Computed values

rev-vdW-DF2 gives the reaction Ru(acac)3* + O* → Ru(acac)2* + CH3C(O)2CHC(CH3)O* on Ru(10-11) (acac: acetylacetonate) (remark: the saddle is only one stage's, and another may be higher; the barrier may be far too high, as the path may not begin at the reactant's lowest pose; DFT didn't follow the whole path) a breaking Ru-O bond distance at the TS of 2.97 Å, a length of the forming C-O bond in the transition state of 1.49 Å, an absolute value of the transition-state imaginary frequency, frozen slab of 112 cm-1, a net Bader charge of the adsorbate at the transition state of -2.13 e and a zero-point energy correction to the forward activation energy of 0.06 eV.